r2SCAN predicts that ScZrPt2Zn2 in P-3m1, trigonal has a shortest Pt–Zn bond length of 2.54 Å, a shortest Sc–Zn bond length of 2.94 Å and a shortest Zr–Pt bond length of 2.94 Å.
r2SCAN gives VRhIr2 in Amm2, orthorhombic a Fermi-level DOS projected onto V 3d orbitals (per eV per V atom) of 0.31, a Fermi-level DOS projected onto Rh 4d orbitals (per eV per Rh atom) of 0.42 and a Fermi-level DOS projected onto Ir 5d orbitals (per eV per Ir atom) of 0.36.
r2SCAN gives ZrTaGe2Sb2 in P4mm, tetragonal a N(EF) of 0.27 per eV per atom.
r2SCAN gives Sr2Cu3Ge in Fmmm, orthorhombic a reflectivity (450 nm) of 52 %, a reflectivity (550 nm) of 61 %, a reflectivity (633 nm) of 66 % and a reflectivity (650 nm) of 67 %.
r2SCAN predicts that the 119Sn Mössbauer parameters of YSnO2N in P63cm, hexagonal has a Sn isomer shift δ (vs. CaSnO3 or SnO2) of 0.58 mm/s, an electric quadrupole splitting at the tin nucleus of -0.28 mm/s, a main component Vzz of the EFG tensor at Sn of 3.41 ×10²¹ V/m² and a ηQ(Sn) of 0.15.
HSE06 gives In3UBr2Cl6 in C2/m a largest magnitude of the magnetisation integrated over one U-centred atomic sphere of 2.68 Bohr magnetons.
r2SCAN gives BaMgCoGa2 in P4/mmm, tetragonal a logarithmic volume derivative of the magnetic moment of 2.30 and a B of 58.9 GPa.
r2SCAN gives La4Ge2Bi in I-42d, tetragonal a magnetic polarization J of 0.038 T and a spin polarization at the Fermi level of 33 %.
r²SCAN+rVV10 predicts that ZrV2Te6 in C2/m has an avg. Bader vol. (Zr) of 14.6 Å³, an avg. Bader vol. (V) of 11.8 Å³ and an avg. Bader vol. (Te) of 34.9 Å³.
r2SCAN predicts that CuAsSe in Pnma, orthorhombic has a stiffness matrix element C44 of 37.4 GPa, a stiffness matrix element C55 of 40.5 GPa and a stiffness matrix element C66 of 16.4 GPa.
r2SCAN gives Ni2Rh5Ir2 in P-1, triclinic a Ni 3d PDOS per atom integrated over occupied states of 8.7, a barycentre of the filled part of the Ni 3d band referenced to the Fermi energy of -2.09 eV, a Rh 4d PDOS per atom integrated over occupied states of 8.2, a barycentre of the filled part of the Rh 4d band referenced to the Fermi energy of -3.19 eV, an Ir 5d PDOS per atom integrated over occupied states of 7.8 and a barycentre of the filled part of the Ir 5d band referenced to the Fermi energy of -3.84 eV.
r²SCAN+rVV10 gives Sr2Ge2Bi in P4/mbm, tetragonal a worst-axis resistivity scaling figure of merit ρ0 × λ of 40.2 ×10⁻¹⁶ Ω m².
r2SCAN gives tetragonal copper manganese arsenide in P4/nmm, tetragonal an As 4p PDOS per atom integrated over occupied states of 4.4 and a barycentre of the filled part of the As 4p band referenced to the Fermi energy of -4.68 eV.
r2SCAN gives Fe2Rh4InGa in P4/mmm, tetragonal a stiffness matrix element C11 of 319 GPa, a stiffness matrix element C12 of 115 GPa, a stiffness matrix element C13 of 173 GPa, a stiffness matrix element C33 of 262 GPa, a stiffness matrix element C44 of 112 GPa and a stiffness matrix element C66 of 87.6 GPa.
r2SCAN predicts that CaLaIn2 in I4/mmm, tetragonal has an avg. Bader vol. (Ca) of 16.2 Å³, an avg. Bader vol. (La) of 26.7 Å³ and an avg. Bader vol. (In) of 37.7 Å³.
r²SCAN+rVV10 gives PtSnTe4 in P2/m, monoclinic a shortest Pt–Te bond length of 2.71 Å and a shortest Sn–Te bond length of 2.91 Å.
r²SCAN+rVV10 predicts that EuYbHg2Bi4 in I4mm, tetragonal has a N(EF) with SOC of 0.59 per eV per atom.
r²SCAN+rVV10 shifted to the HSE06 gap gives ZrGeTe3Se in Cmc21, orthorhombic a calculated onset energy in excess of the band gap Eg of 0.31 eV, a direct-transition absorption onset at α = 10 × 10⁴ cm⁻¹ of 1.66 eV, an α_dir(589 nm) of 19 per μm and a theoretical maximum power conversion efficiency of a 0.5 μm thick solar cell from direct absorption of 23.9 %.
r2SCAN gives Ca8Rh2Ga in Cm, monoclinic a bare plasma frequency ωpl of 2.19 eV, a √⟨v_F²⟩ of 2.58 ×10⁵ m/s, a ρλ of 29.2 ×10⁻¹⁶ Ω m², a minimum plasma frequency of 2.11 eV, a Drude plasma energy (maximum over directions) of 2.34 eV and a ρλ product along the best axis of 25.8 ×10⁻¹⁶ Ω m².
r²SCAN+rVV10 gives Sr6Sn2ON in Fm-3m, cubic an imaginary part of the interband dielectric function at 0.5 eV of 6.4, an imaginary part of the interband dielectric function at 0.75 eV of 3.7, an imaginary part of the interband dielectric function at 1 eV of 3.7, an imaginary part of the interband dielectric function at 1.25 eV of 1.8, an imaginary part of the interband dielectric function at 1.5 eV of 1.1 and an imaginary part of the interband dielectric function at 2 eV of 2.4.
r2SCAN gives Zr3SbN in Cmcm, orthorhombic a Fermi-level DOS projected onto Zr 4d orbitals (per eV per Zr atom) of 0.56, a Fermi-level DOS projected onto Sb 5s orbitals (per eV per Sb atom) of 0.009, a Fermi-level DOS projected onto Sb 5p orbitals (per eV per Sb atom) of 0.12 and a Fermi-level DOS projected onto N 2p orbitals (per eV per N atom) of 0.056.
r2SCAN predicts that W4Mn3 in P6/mmm, hexagonal has a magnitude of the spin contribution to the manganese magnetic moment in the presence of SOC of 2.46 Bohr magnetons.
r²SCAN shifted to the HSE06 gap predicts that Li6OF4 in Cmcm, orthorhombic has a real part of the refractive index for E ∥ a at 589 nm of 1.44, a refractive index nb at 589 nm of 1.47 and a refractive index nc at 589 nm of 1.47.
r2SCAN gives Ti3IrC in Imma, orthorhombic a bare conduction-electron plasma energy Ep of 3.42 eV, a smallest principal Drude plasma energy ħω_p of 3.27 eV, an energy of the lowest plasmon mode of 11.35 eV, a solar energy absorption of an opaque layer of 48 %, a visible light transmittance of a 10 nm film of 26 % and an energy width ΔE of the hyperbolic window of 0.00 eV.